Calculated properties

r2SCAN run on Al2ZnAgLa in No. 119 finished: unscreened Drude plasma frequency ħω_p = 5.38 eV, minimum unscreened ħω_p over polarizations = 5.12 eV, lowest volume plasmon energy Ep = 12.79 eV, solar absorptance of an opaque sample = 41 %, light transmittance τv of a 10 nm layer = 24 %, hyperbolic bandwidth = 0.00 eV
r2SCAN run on Pd9ScSb2 in No. 123 finished: unscreened Drude plasma frequency ħω_p = 2.85 eV, minimum unscreened ħω_p over polarizations = 2.01 eV, solar absorptance of an opaque sample = 39 %, light transmittance τv of a 10 nm layer = 16 %, hyperbolic bandwidth = 0.00 eV, interband ε2 averaged over 800–2500 nm = 43
r2SCAN run on SnCu2BaGe in No. 129 finished: unscreened Drude plasma frequency ħω_p = 5.13 eV, minimum unscreened ħω_p over polarizations = 4.02 eV, lowest volume plasmon energy Ep = 12.30 eV, negative of the ratio of the real to the imaginary part of the permittivity at 633 nm = 0.47, solar absorptance of an opaque sample = 42 %, light transmittance τv of a 10 nm layer = 45 %
r²SCAN+rVV10 run on Bi2Ag2La in No. 63 finished: unscreened Drude plasma frequency ħω_p = 4.34 eV, minimum unscreened ħω_p over polarizations = 1.92 eV, lowest volume plasmon energy Ep = 11.45 eV, solar absorptance of an opaque sample = 43 %, light transmittance τv of a 10 nm layer = 25 %, hyperbolic bandwidth = 0.00 eV
r2SCAN run on AgRuAs in No. 129 finished: unscreened Drude plasma frequency ħω_p = 2.86 eV, minimum unscreened ħω_p over polarizations = 1.84 eV, lowest volume plasmon energy Ep = 17.67 eV, solar absorptance of an opaque sample = 52 %, light transmittance τv of a 10 nm layer = 18 %, hyperbolic bandwidth = 0.00 eV
r2SCAN run on Ni2InAl in P4/mmm finished: unscreened Drude plasma frequency ħω_p = 6.66 eV, minimum unscreened ħω_p over polarizations = 6.24 eV, lowest volume plasmon energy Ep = 14.75 eV, solar absorptance of an opaque sample = 41 %, light transmittance τv of a 10 nm layer = 29 %, hyperbolic bandwidth = 0.00 eV
r2SCAN run on In2TiHf in No. 123 finished: unscreened Drude plasma frequency ħω_p = 3.45 eV, lowest volume plasmon energy Ep = 13.91 eV, solar absorptance of an opaque sample = 46 %, light transmittance τv of a 10 nm layer = 28 %, interband ε2 averaged over 800–2500 nm = 29
r2SCAN run on Ir5Ti4Hf in No. 123 finished: unscreened Drude plasma frequency ħω_p = 4.71 eV, minimum unscreened ħω_p over polarizations = 4.64 eV, lowest volume plasmon energy Ep = 13.22 eV, solar absorptance of an opaque sample = 43 %, light transmittance τv of a 10 nm layer = 14 %, hyperbolic bandwidth = 0.00 eV